Relaxed structures from a DFT study of interstitial O at the metastable form of the coincidence interface of C54 TiSi2(001) with N-terminated TiN(111)

They can include metastable forms and reference structures, such as a clean host or a free molecule. Learned potentials proposed many of the starting structures, and made any amorphous part.

A slab (N76OSi80Ti97, net moment 0.9 μB), relaxed in r2SCAN with the first 59 atoms held:
254
Lattice="11.873 4.1324 0 2.3153 12.3972 0 0 0 33.23" pbc="T T F"
Ti 6.681 12.847 12.448
Ti 1.513 0.639 12.522
Ti 5.979 2.877 12.541
Ti 7.616 5.262 12.514
Ti 4.733 5.464 12.549
Ti 12.098 7.407 12.549
Ti 9.21 7.651 12.517
Ti 6.356 7.856 12.505
Ti 3.435 8.077 12.505
Ti 7.928 10.238 12.548
Ti 5.11 10.427 12.481
Ti 3.102 3.053 12.57
Ti 10.534 5.026 12.566
Ti 1.791 5.681 12.616
Ti 10.799 10.035 12.579
Ti 2.23 10.663 12.608
Ti 12.423 12.433 12.615
Ti 9.538 12.677 12.582
Ti 11.206 15.053 12.567
N 4.486 2.087 13.59
N 1.609 2.26 13.645
N 10.602 6.675 13.614
N 7.726 6.929 13.596
N 1.984 7.333 13.628
N 6.113 4.529 13.705
N 6.452 9.472 13.668
N 5.291 12.108 13.702
N 9.004 4.4 13.827
N 9.258 9.31 13.815
N 3.703 9.65 13.781
N 10.833 11.763 13.75
N 7.948 11.984 13.769
N 2.391 12.278 13.806
N 9.711 14.342 13.759
N 12.093 9.033 13.856
N 12.606 14.183 13.867
N 3.217 4.712 14.22
N 4.814 7.095 14.188
Si 4.128 8.533 15.147
Ti 4.155 11.219 15.131
Si 6.618 12.36 15.052
Ti 9.077 11.016 15.167
Si 8.97 5.514 15.3
Ti 6.744 7.011 15.324
Ti 11.276 15.274 15.314
Si 1.839 1.852 15.378
Ti 4.311 2.91 15.352
Si 6.627 4.293 15.409
Si 4.253 5.746 15.351
Ti 11.431 7.12 15.373
Si 9.136 8.355 15.383
Si 6.536 9.832 15.397
Si 11.361 12.067 15.446
Si 13.204 13.62 15.448
Si 9.004 14.188 15.393
Si 11.645 4.557 15.455
Ti 1.834 7.019 15.526
Si 11.561 9.672 15.485
Si 1.997 4.238 15.583
N 4.492 2.131 6.512
N 1.606 2.35 6.519
N 8.991 4.295 6.523
N 6.107 4.516 6.523
N 3.222 4.738 6.53
N 10.604 6.695 6.522
N 7.722 6.906 6.512
N 4.834 7.121 6.518
N 1.954 7.342 6.543
N 12.217 9.093 6.538
N 9.342 9.304 6.518
N 6.456 9.517 6.503
N 3.566 9.732 6.517
N 10.96 11.694 6.539
N 8.079 11.915 6.509
N 5.188 12.133 6.5
N 2.306 12.348 6.519
N 12.568 14.083 6.536
N 9.697 14.304 6.526
Ti 2.987 1.401 7.331
Ti 11.981 5.747 7.349
Ti 9.1 5.964 7.343
Ti 6.218 6.186 7.342
Ti 7.836 8.576 7.332
Ti 4.951 8.792 7.333
Ti 9.45 10.969 7.347
Ti 6.569 11.188 7.317
Ti 3.688 11.401 7.332
Ti 8.185 13.583 7.337
Ti 7.484 3.575 7.351
Ti 4.6 3.795 7.351
Ti 1.721 4.011 7.361
Ti 3.334 6.402 7.363
Ti 10.717 8.356 7.354
Ti 2.071 9.008 7.37
Ti 12.329 10.752 7.383
Ti 11.067 13.358 7.368
Ti 12.682 15.75 7.355
N 1.493 0.676 8.874
N 5.998 2.849 8.876
N 3.105 3.077 8.881
N 10.494 5.024 8.887
N 7.62 5.236 8.879
N 4.72 5.457 8.894
N 1.838 5.677 8.906
N 12.101 7.426 8.886
N 9.222 7.636 8.881
N 6.335 7.842 8.867
N 3.453 8.063 8.886
N 10.834 10.031 8.911
N 7.962 10.245 8.868
N 5.07 10.464 8.858
N 2.19 10.673 8.89
N 12.447 12.419 8.912
N 9.579 12.639 8.892
N 6.693 12.862 8.865
N 11.199 15.027 8.9
Ti 4.495 2.157 10.019
Ti 1.605 2.348 10.042
Ti 9 4.295 10.035
Ti 10.61 6.686 10.038
Ti 7.711 6.892 10.024
Ti 4.83 7.115 10.023
Ti 9.339 9.3 10.03
Ti 6.451 9.513 10.017
Ti 3.571 9.724 10.036
Ti 8.079 11.912 10.008
Ti 5.183 12.124 9.986
Ti 9.697 14.315 10.037
Ti 6.108 4.52 10.07
Ti 3.228 4.74 10.069
Ti 1.955 7.326 10.096
Ti 12.222 9.089 10.065
Ti 10.96 11.697 10.091
Ti 2.311 12.333 10.059
Ti 12.584 14.076 10.069
N 6.578 11.177 11.228
N 2.992 1.411 11.26
N 7.504 3.576 11.299
N 4.599 3.806 11.309
N 1.727 4.014 11.32
N 12.001 5.738 11.29
N 9.12 5.966 11.294
N 6.206 6.178 11.291
N 3.331 6.391 11.328
N 10.719 8.375 11.299
N 7.827 8.576 11.267
N 4.96 8.772 11.256
N 2.069 9.005 11.328
N 9.433 10.984 11.323
N 3.706 11.385 11.295
N 11.064 13.375 11.332
N 8.192 13.595 11.264
N 12.706 15.745 11.328
N 12.322 10.753 11.353
Ti 3.023 9.07 17.378
Ti 7.82 9.08 17.431
Si 7.789 11.812 17.42
Ti 10.168 13.201 17.444
Ti 5.478 13.253 17.381
Si 7.787 3.543 17.547
Ti 5.461 4.985 17.481
Ti 10.216 4.958 17.462
Si 7.913 6.376 17.541
Si 5.429 7.719 17.479
Si 10.209 10.434 17.539
Si 5.45 10.579 17.468
Si 3.004 11.79 17.469
Si 12.571 14.68 17.52
Si 5.505 2.244 17.582
Si 0.789 2.272 17.623
Si 3.118 3.585 17.598
Si 3.15 6.327 17.551
Si 10.189 7.67 17.582
Ti 12.633 9.089 17.652
Si 12.511 11.758 17.699
Si 10.153 3.589 19.641
Si 5.525 6.374 19.609
Si 3.034 7.735 19.595
Si 7.827 7.707 19.62
Ti 5.446 9.117 19.59
Si 3.107 10.476 19.584
Si 7.869 10.499 19.59
Si 5.387 11.855 19.588
Ti 7.807 13.202 19.644
Ti 0.721 0.793 19.662
Si 3.127 2.193 19.659
Si 0.707 3.543 19.745
Si 5.455 3.564 19.675
Ti 3.107 4.975 19.695
Ti 7.842 4.962 19.664
Si 10.261 6.332 19.654
Ti 10.227 9.082 19.699
Si 10.161 11.807 19.653
Ti 12.548 13.258 19.674
Si 10.206 14.606 19.666
Si 12.617 10.483 19.768
Ti 4.268 7.026 21.684
Si 6.667 8.407 21.722
Si 4.229 9.779 21.735
Ti 6.603 11.157 21.728
Ti 13.738 15.297 21.713
Si 4.263 1.494 21.781
Ti 6.679 2.887 21.845
Si 4.334 4.262 21.802
Si 9.063 4.284 21.773
Si 6.616 5.639 21.811
Si 11.404 5.658 21.803
Ti 9.044 7.047 21.764
Si 1.925 8.422 21.781
Si 8.973 9.79 21.784
Si 4.279 12.539 21.786
Si 9.054 12.547 21.812
Ti 1.952 2.924 21.859
Si 1.905 5.64 21.863
Si 11.434 8.441 21.873
Ti 11.382 11.155 21.866
Si 11.321 13.863 21.854
Si 4.308 8.352 23.741
Si 4.233 5.711 23.779
Si 6.766 9.738 23.804
Si 13.619 13.989 23.798
Si 1.894 1.489 23.903
Si 11.454 4.227 23.874
Si 8.929 5.675 23.874
Si 8.862 8.433 23.867
Si 6.631 12.512 23.925
Ti 11.365 15.349 23.95
Ti 4.272 2.829 23.998
Si 6.578 4.449 24.043
Ti 11.299 7.024 24.001
Ti 1.981 7.11 23.988
Ti 6.618 7.076 23.977
Si 11.683 9.691 24.014
Ti 4.336 11.079 23.964
Ti 8.989 11.102 24.015
Si 11.531 12.436 24.044
Si 8.75 13.761 23.963
Si 2.028 4.366 24.152
Si 5.569 8.926 25.738
Si 3.105 9.129 25.67
Si 10.103 9.244 25.699
Si 9.928 12.742 25.77
Ti 4.735 4.715 25.927
Ti 10.158 4.764 25.901
Si 9.13 7.095 25.931
Si 6.855 11.075 25.888
Si 0.697 1.9 25.952
Ti 7.083 2.91 25.956
Si 2.851 11.708 26.05
Ti 5.199 12.999 26.038
Ti 12.4 13.92 25.985
O 9.028 3.188 26.132
Si 2.716 3.226 26.296
Si 4.8 2.141 26.567

A slab (N76Si80Ti97, net moment 2.6 μB), relaxed in r2SCAN with the first 59 atoms held:
253
Lattice="11.873 4.1324 0 2.3153 12.3972 0 0 0 33.23" pbc="T T F"
Ti 6.681 12.847 12.448
Ti 1.513 0.639 12.522
Ti 5.979 2.877 12.541
Ti 7.616 5.262 12.514
Ti 4.733 5.464 12.549
Ti 12.098 7.407 12.549
Ti 9.21 7.651 12.517
Ti 6.356 7.856 12.505
Ti 3.435 8.077 12.505
Ti 7.928 10.238 12.548
Ti 5.11 10.427 12.481
Ti 3.102 3.053 12.57
Ti 10.534 5.026 12.566
Ti 1.791 5.681 12.616
Ti 10.799 10.035 12.579
Ti 2.23 10.663 12.608
Ti 12.423 12.433 12.615
Ti 9.538 12.677 12.582
Ti 11.206 15.053 12.567
N 4.486 2.087 13.59
N 1.609 2.26 13.645
N 10.602 6.675 13.614
N 7.726 6.929 13.596
N 1.984 7.333 13.628
N 6.113 4.529 13.705
N 6.452 9.472 13.668
N 5.291 12.108 13.702
N 9.004 4.4 13.827
N 9.258 9.31 13.815
N 3.703 9.65 13.781
N 10.833 11.763 13.75
N 7.948 11.984 13.769
N 2.391 12.278 13.806
N 9.711 14.342 13.759
N 12.093 9.033 13.856
N 12.606 14.183 13.867
N 3.217 4.712 14.22
N 4.814 7.095 14.188
Si 4.128 8.533 15.147
Ti 4.155 11.219 15.131
Si 6.618 12.36 15.052
Ti 9.077 11.016 15.167
Si 8.97 5.514 15.3
Ti 6.744 7.011 15.324
Ti 11.276 15.274 15.314
Si 1.839 1.852 15.378
Ti 4.311 2.91 15.352
Si 6.627 4.293 15.409
Si 4.253 5.746 15.351
Ti 11.431 7.12 15.373
Si 9.136 8.355 15.383
Si 6.536 9.832 15.397
Si 11.361 12.067 15.446
Si 13.204 13.62 15.448
Si 9.004 14.188 15.393
Si 11.645 4.557 15.455
Ti 1.834 7.019 15.526
Si 11.561 9.672 15.485
Si 1.997 4.238 15.583
N 4.492 2.131 6.512
N 1.606 2.35 6.52
N 8.991 4.295 6.523
N 6.107 4.516 6.523
N 3.222 4.738 6.53
N 10.604 6.695 6.522
N 7.722 6.906 6.512
N 4.834 7.121 6.518
N 1.954 7.342 6.543
N 12.217 9.093 6.538
N 9.342 9.304 6.518
N 6.456 9.517 6.503
N 3.566 9.732 6.517
N 10.96 11.694 6.539
N 8.079 11.915 6.509
N 5.188 12.133 6.5
N 2.307 12.348 6.519
N 12.568 14.083 6.536
N 9.697 14.304 6.526
Ti 2.987 1.401 7.331
Ti 11.981 5.747 7.349
Ti 9.1 5.964 7.343
Ti 6.218 6.186 7.342
Ti 7.836 8.576 7.332
Ti 4.951 8.792 7.333
Ti 9.45 10.969 7.347
Ti 6.569 11.188 7.318
Ti 3.688 11.401 7.332
Ti 8.185 13.583 7.337
Ti 7.484 3.575 7.351
Ti 4.6 3.794 7.351
Ti 1.721 4.011 7.361
Ti 3.334 6.402 7.363
Ti 10.717 8.356 7.354
Ti 2.071 9.008 7.37
Ti 12.329 10.752 7.383
Ti 11.067 13.358 7.368
Ti 12.682 15.75 7.355
N 1.493 0.676 8.874
N 5.998 2.849 8.875
N 3.106 3.077 8.881
N 10.495 5.024 8.886
N 7.621 5.236 8.879
N 4.72 5.457 8.894
N 1.838 5.677 8.906
N 12.101 7.426 8.886
N 9.222 7.636 8.881
N 6.335 7.842 8.867
N 3.453 8.063 8.886
N 10.834 10.031 8.911
N 7.962 10.245 8.867
N 5.07 10.464 8.858
N 2.19 10.673 8.89
N 12.447 12.419 8.912
N 9.58 12.639 8.891
N 6.693 12.862 8.865
N 11.199 15.027 8.9
Ti 4.495 2.157 10.019
Ti 1.605 2.348 10.042
Ti 9 4.295 10.035
Ti 10.61 6.686 10.038
Ti 7.711 6.892 10.024
Ti 4.83 7.115 10.023
Ti 9.339 9.3 10.03
Ti 6.451 9.513 10.017
Ti 3.571 9.724 10.036
Ti 8.079 11.912 10.008
Ti 5.183 12.124 9.986
Ti 9.697 14.315 10.037
Ti 6.108 4.52 10.07
Ti 3.228 4.74 10.069
Ti 1.955 7.326 10.096
Ti 12.222 9.089 10.065
Ti 10.96 11.697 10.091
Ti 2.311 12.333 10.059
Ti 12.584 14.076 10.069
N 6.578 11.177 11.228
N 2.993 1.411 11.26
N 7.504 3.576 11.299
N 4.599 3.806 11.309
N 1.727 4.014 11.32
N 12.001 5.738 11.29
N 9.12 5.966 11.294
N 6.207 6.178 11.291
N 3.331 6.391 11.328
N 10.719 8.375 11.299
N 7.827 8.576 11.267
N 4.96 8.772 11.256
N 2.069 9.005 11.328
N 9.433 10.984 11.323
N 3.706 11.385 11.295
N 11.063 13.375 11.332
N 8.192 13.595 11.264
N 12.706 15.745 11.328
N 12.322 10.753 11.353
Ti 3.023 9.07 17.377
Ti 7.82 9.079 17.434
Si 7.79 11.811 17.423
Ti 10.168 13.198 17.442
Ti 5.478 13.252 17.382
Si 7.787 3.543 17.544
Ti 5.461 4.986 17.478
Ti 10.216 4.959 17.463
Si 3.149 6.328 17.55
Si 7.914 6.377 17.543
Si 5.43 7.72 17.48
Si 10.209 10.432 17.542
Si 5.451 10.58 17.471
Si 3.005 11.792 17.47
Si 12.571 14.681 17.52
Si 5.504 2.242 17.579
Si 0.789 2.27 17.625
Si 3.118 3.585 17.596
Si 10.188 7.668 17.587
Ti 12.633 9.088 17.653
Si 12.51 11.756 17.698
Si 10.155 3.59 19.643
Si 5.524 6.374 19.606
Si 3.035 7.735 19.594
Si 7.831 7.706 19.626
Ti 5.448 9.117 19.592
Si 3.108 10.474 19.584
Si 7.87 10.497 19.597
Si 5.387 11.856 19.592
Ti 7.809 13.203 19.646
Ti 0.719 0.792 19.668
Si 3.12 2.194 19.658
Si 0.701 3.54 19.747
Si 5.451 3.567 19.664
Ti 3.102 4.976 19.691
Ti 7.843 4.959 19.664
Si 10.264 6.332 19.663
Ti 10.226 9.082 19.704
Si 10.161 11.809 19.657
Ti 12.553 13.256 19.67
Si 10.212 14.601 19.655
Si 12.614 10.484 19.77
Ti 4.268 7.023 21.681
Si 6.671 8.409 21.725
Si 4.232 9.781 21.738
Ti 6.606 11.16 21.733
Ti 13.743 15.295 21.709
Si 4.258 1.493 21.777
Ti 6.673 2.888 21.814
Si 4.331 4.264 21.79
Si 9.055 4.272 21.777
Si 6.62 5.642 21.804
Si 11.397 5.644 21.823
Ti 9.044 7.04 21.777
Si 1.924 8.414 21.778
Si 8.973 9.794 21.798
Si 4.277 12.536 21.794
Si 9.053 12.547 21.825
Si 11.323 13.855 21.837
Ti 1.946 2.922 21.862
Si 1.898 5.636 21.862
Si 11.436 8.436 21.881
Ti 11.376 11.151 21.871
Si 4.323 8.344 23.74
Si 4.231 5.695 23.771
Si 6.781 9.744 23.807
Si 13.63 13.974 23.784
Si 1.893 1.485 23.902
Si 11.405 4.182 23.902
Si 8.911 5.626 23.897
Si 8.859 8.425 23.875
Si 6.653 12.523 23.932
Ti 4.261 2.837 23.977
Si 6.567 4.423 24.008
Ti 11.279 7.023 24.011
Ti 2 7.092 23.99
Ti 6.621 7.069 23.975
Si 11.667 9.691 24.024
Ti 4.346 11.081 23.974
Ti 9.015 11.122 24.043
Si 8.752 13.836 23.967
Ti 11.338 15.295 23.95
Si 11.581 12.422 24.058
Si 2.014 4.363 24.163
Si 5.581 8.922 25.735
Si 3.123 9.101 25.667
Si 10.095 9.199 25.712
Si 10.033 12.968 25.739
Si 0.672 1.865 25.94
Ti 4.767 4.732 25.927
Ti 10.113 4.716 25.943
Si 9.063 7.053 25.928
Si 6.855 11.079 25.892
Ti 7.128 3.071 26.019
Ti 5.204 13.007 26.034
Ti 12.482 14.01 26.003
Si 2.821 11.694 26.063
Si 2.74 3.218 26.28
Si 4.859 2.136 26.503

A slab (N76Si80Ti97, net moment 3.7 μB), relaxed in r2SCAN with the first 59 atoms held:
253
Lattice="11.873 4.1324 0 2.3153 12.3972 0 0 0 33.23" pbc="T T F"
Ti 6.681 12.847 12.448
Ti 1.513 0.639 12.522
Ti 5.979 2.877 12.541
Ti 7.616 5.262 12.514
Ti 4.733 5.464 12.549
Ti 12.098 7.407 12.549
Ti 9.21 7.651 12.517
Ti 6.356 7.856 12.505
Ti 3.435 8.077 12.505
Ti 7.928 10.238 12.548
Ti 5.11 10.427 12.481
Ti 3.102 3.053 12.57
Ti 10.534 5.026 12.566
Ti 1.791 5.681 12.616
Ti 10.799 10.035 12.579
Ti 2.23 10.663 12.608
Ti 12.423 12.433 12.615
Ti 9.538 12.677 12.582
Ti 11.206 15.053 12.567
N 4.486 2.087 13.59
N 1.609 2.26 13.645
N 10.602 6.675 13.614
N 7.726 6.929 13.596
N 1.984 7.333 13.628
N 6.113 4.529 13.705
N 6.452 9.472 13.668
N 5.291 12.108 13.702
N 9.004 4.4 13.827
N 9.258 9.31 13.815
N 3.703 9.65 13.781
N 10.833 11.763 13.75
N 7.948 11.984 13.769
N 2.391 12.278 13.806
N 9.711 14.342 13.759
N 12.093 9.033 13.856
N 12.606 14.183 13.867
N 3.217 4.712 14.22
N 4.814 7.095 14.188
Si 4.128 8.533 15.147
Ti 4.155 11.219 15.131
Si 6.618 12.36 15.052
Ti 9.077 11.016 15.167
Si 8.97 5.514 15.3
Ti 6.744 7.011 15.324
Ti 11.276 15.274 15.314
Si 1.839 1.852 15.378
Ti 4.311 2.91 15.352
Si 6.627 4.293 15.409
Si 4.253 5.746 15.351
Ti 11.431 7.12 15.373
Si 9.136 8.355 15.383
Si 6.536 9.832 15.397
Si 11.361 12.067 15.446
Si 13.204 13.62 15.448
Si 9.004 14.188 15.393
Si 11.645 4.557 15.455
Ti 1.834 7.019 15.526
Si 11.561 9.672 15.485
Si 1.997 4.238 15.583
N 4.492 2.131 6.512
N 1.606 2.35 6.52
N 8.991 4.295 6.523
N 6.107 4.516 6.523
N 3.222 4.738 6.53
N 10.604 6.695 6.521
N 7.722 6.906 6.512
N 4.834 7.121 6.518
N 1.954 7.342 6.542
N 12.217 9.093 6.538
N 9.342 9.304 6.518
N 6.456 9.517 6.503
N 3.566 9.732 6.517
N 10.96 11.694 6.539
N 8.079 11.915 6.509
N 5.188 12.133 6.5
N 2.306 12.348 6.519
N 12.568 14.083 6.536
N 9.697 14.304 6.526
Ti 2.987 1.401 7.331
Ti 11.981 5.747 7.349
Ti 9.1 5.964 7.343
Ti 6.218 6.186 7.342
Ti 7.836 8.576 7.332
Ti 4.951 8.792 7.333
Ti 9.45 10.969 7.347
Ti 6.569 11.188 7.317
Ti 3.688 11.401 7.332
Ti 8.185 13.583 7.337
Ti 7.484 3.575 7.351
Ti 4.6 3.795 7.351
Ti 1.721 4.011 7.361
Ti 3.334 6.402 7.363
Ti 10.717 8.356 7.354
Ti 2.071 9.008 7.37
Ti 12.329 10.752 7.383
Ti 11.067 13.358 7.368
Ti 12.682 15.75 7.355
N 1.493 0.676 8.874
N 5.998 2.849 8.876
N 3.106 3.077 8.881
N 10.494 5.024 8.886
N 7.62 5.236 8.879
N 4.72 5.457 8.894
N 1.838 5.677 8.906
N 12.101 7.426 8.885
N 9.222 7.636 8.881
N 6.335 7.842 8.867
N 3.452 8.063 8.886
N 10.834 10.031 8.911
N 7.962 10.245 8.867
N 5.069 10.464 8.857
N 2.19 10.673 8.89
N 12.447 12.419 8.912
N 9.579 12.639 8.891
N 6.693 12.862 8.865
N 11.199 15.027 8.9
Ti 4.495 2.158 10.019
Ti 1.605 2.348 10.042
Ti 9 4.295 10.035
Ti 10.61 6.686 10.038
Ti 7.712 6.893 10.023
Ti 4.83 7.116 10.023
Ti 9.339 9.3 10.03
Ti 6.451 9.513 10.017
Ti 3.571 9.724 10.036
Ti 8.079 11.912 10.008
Ti 5.183 12.124 9.986
Ti 9.697 14.315 10.037
Ti 6.108 4.52 10.07
Ti 3.228 4.74 10.069
Ti 1.955 7.325 10.095
Ti 12.222 9.088 10.064
Ti 10.96 11.697 10.091
Ti 2.311 12.333 10.059
Ti 12.584 14.076 10.069
N 6.578 11.177 11.229
N 2.993 1.411 11.26
N 7.504 3.576 11.299
N 4.599 3.806 11.309
N 1.727 4.014 11.32
N 12.001 5.738 11.29
N 9.12 5.966 11.294
N 6.207 6.178 11.291
N 3.331 6.391 11.327
N 10.719 8.376 11.299
N 7.827 8.576 11.267
N 4.96 8.772 11.255
N 2.068 9.005 11.328
N 9.433 10.984 11.322
N 3.706 11.385 11.295
N 11.063 13.375 11.332
N 8.192 13.595 11.264
N 12.706 15.745 11.328
N 12.322 10.753 11.353
Ti 3.024 9.065 17.388
Ti 7.819 9.082 17.428
Si 7.786 11.817 17.416
Ti 10.167 13.198 17.436
Ti 5.478 13.254 17.387
Si 7.786 3.54 17.539
Ti 5.463 4.991 17.483
Ti 10.214 4.958 17.457
Si 7.915 6.383 17.537
Si 5.428 7.722 17.49
Si 10.208 10.432 17.538
Si 5.457 10.585 17.478
Si 3.01 11.794 17.475
Si 12.569 14.677 17.513
Si 5.503 2.25 17.583
Si 0.79 2.263 17.627
Si 3.118 3.589 17.6
Si 3.148 6.328 17.559
Si 10.188 7.668 17.581
Ti 12.63 9.083 17.652
Si 12.508 11.748 17.692
Si 10.167 3.586 19.622
Ti 7.836 4.965 19.649
Si 10.264 6.327 19.649
Si 5.52 6.381 19.63
Si 3.048 7.723 19.623
Si 7.808 7.717 19.61
Ti 5.443 9.123 19.607
Si 3.117 10.474 19.595
Si 7.852 10.504 19.587
Si 10.147 11.816 19.645
Si 5.376 11.858 19.604
Ti 7.8 13.205 19.644
Si 10.206 14.599 19.643
Ti 0.724 0.793 19.681
Si 3.125 2.199 19.663
Si 0.703 3.539 19.749
Si 5.444 3.569 19.673
Ti 3.111 4.972 19.708
Ti 10.22 9.081 19.697
Ti 12.56 13.246 19.657
Si 12.624 10.476 19.761
Si 9.058 4.257 21.724
Ti 4.272 7 21.744
Ti 9.036 7.062 21.73
Si 6.67 8.409 21.732
Ti 6.609 11.17 21.738
Ti 13.742 15.294 21.701
Si 4.257 1.516 21.787
Ti 6.683 2.893 21.814
Si 4.331 4.274 21.837
Si 6.635 5.631 21.811
Si 11.402 5.654 21.845
Si 1.914 8.407 21.779
Si 4.245 9.806 21.777
Si 8.958 9.813 21.77
Ti 11.361 11.139 21.831
Si 9.053 12.567 21.822
Si 11.326 13.834 21.799
Ti 1.928 2.904 21.86
Si 1.887 5.615 21.865
Si 11.397 8.415 21.878
Si 4.274 12.563 21.855
Si 8.994 5.666 23.766
Si 4.338 8.363 23.765
Si 8.883 8.476 23.84
Si 6.76 9.756 23.817
Si 13.708 13.98 23.802
Si 11.32 4.202 23.85
Si 4.457 5.663 23.9
Si 6.662 12.563 23.922
Ti 11.394 15.247 23.879
Si 1.923 1.542 23.971
Ti 4.333 2.894 24.007
Si 1.836 4.329 24.016
Si 6.806 4.341 24.05
Ti 1.975 7.07 23.972
Ti 6.692 7.071 23.978
Si 11.586 9.699 23.985
Ti 4.297 11.138 24.022
Ti 8.985 11.134 24.02
Si 11.57 12.422 23.979
Si 8.802 13.879 23.988
Ti 11.317 7.011 24.064
Si 3.084 8.994 25.668
Si 10.076 9.256 25.732
Si 10.039 12.825 25.713
Si 0.553 0.639 25.808
Si 2.969 5.626 25.784
Si 9.062 7.103 25.846
Si 5.568 8.935 25.772
Ti 9.78 4.682 25.893
Si 6.783 11.096 25.893
Ti 12.463 13.814 25.946
Ti 7.469 2.96 26.117
Ti 5.4 4.826 26.089
Ti 5.376 13.224 26.077
Si 2.998 3.341 26.329
Si 5.082 2.302 26.538
